DFT results

Q: What does PBEsol give for an atomically thin sheet of ZrS2 (zirconium sulfide)?
A: The electron affinity is 5.34 eV.

Task: estimate the PBE result for an atomically thin sheet of MoO2 (molybdenum oxide).
Answer: electron affinity 5.77 eV

Task: estimate the rSCAN result for an atomically thin sheet of SSeZr (in the PtSSe lattice).
Answer: electron affinity 5.28 eV

Task: estimate the PBEsol result for an atomically thin sheet of CdCoBr4 (cadmium cobalt bromide) (+2% in-plane biaxial strain).
Answer: electron affinity 5.86 eV

Q: What does LDA give for an atomically thin sheet of Sb3ScSe3Te3 (remark: doubtful)?
A: The electron affinity is 4.54 eV.

Task: estimate the PW91 result for an atomically thin sheet of Bi2GeTe4 (uniaxial strain of -1% parallel to the shortest primitive vector).
Answer: electron affinity 4.13 eV

Task: estimate the LDA result for a sheet of AlCl3.
Answer: electron affinity 2.83 eV

Task: estimate the PBE result for an atomically thin sheet of MoWS4 (molybdenum tungsten sulfide) (uniaxial strain of +4.5% in the sheet plane, transverse to the shortest primitive vector).
Answer: electron affinity 4.42 eV

Task: estimate the LDA result for an atomically thin sheet of HfSnS4 (hafnium tin sulfide) (uniaxial strain of +4.5% parallel to the shortest primitive vector).
Answer: electron affinity 6.42 eV

Q: What does PBE give for an atomically thin sheet of InS3Sb (remark: doubtful)?
A: The electron affinity is 4.83 eV.

Q: What does PBEsol give for an atomically thin sheet of SSeSn?
A: The electron affinity is 5.23 eV.

Task: estimate the HSE06 result for an atomically thin sheet of SSeW (+1.5% in-plane biaxial strain) (remark: doubtful).
Answer: electron affinity 4.07 eV